First-principles data

Within r2SCAN, europium monosilicide (space group Cmcm) is found to have a bulk modulus B_0 of 54 GPa.
Within r²SCAN+rVV10, Sc₂GeTe₄ (space group Imma) is found to have a mass per unit volume of 5.50 g/cm3, an E_compound − E_competing phases of 65 meV atom⁻¹ and an E_coh of 4.20 eV atom⁻¹.
Within G0W0 from r²SCAN, pyrochlore-type scandium disilicate is found to have a quasi-particle gap from single-shot GW of 6.77 eV.
Within r2SCAN, VIr2 (space group P-3m1) (remark: the magnetic order is undecided) is found to have a net spin moment of 0.0 μ_B/atom.
Within a fit to the RPA's screening (on r²SCAN's bands), Mg₃Nb₂O₈ (space group C2/c) is found to have a screening parameter μ of 1.42 Å⁻¹.
a Ba₃ZrRu₂O₉(11-20) slab (space group P6₃/mmc) was studied in r2SCAN, where its electron work function equals 4.6 eV.
Interstitial Ca in Bi4Te3Se3 (space group R3m) was studied in the study of a defect (r²SCAN+rVV10, against HSE06's band edges), where its mid-gap defect formation energy in the most favourable chemical-potential limit equals 0.65 eV and its interstitial E_f at E_F = E_g/2 (elemental chemical potential) equals -3.29 eV.
Within HSE06, Pr₇TiNi₈Bi₈ (space group F-43m) is found to have a mass per unit volume of 9.33 g/cm3.
The (10-10) surface of Ag2InAlO4 (space group P-3m1) was studied in r2SCAN, where its surface energy σ equals 0.6 J m⁻².
Co₃H (space group P6₃/mmc) was studied in r2SCAN, where its bulk modulus B_0 equals 222 GPa.
Within r²SCAN+rVV10, Sr2DyRuO6 (space group C2/m) is found to have a mass per unit volume of 6.53 g/cm3 and an E_compound − E_competing phases of -30 meV atom⁻¹.
Within r2SCAN, Pd₆CuGa₂ (space group P4₂/mnm) is found to have a mass per unit volume of 10.90 g/cm3, an E_compound − E_competing phases of 11 meV atom⁻¹, an E_coh of 4.27 eV atom⁻¹ and a density of states at the Fermi level of 0.40 per eV per atom.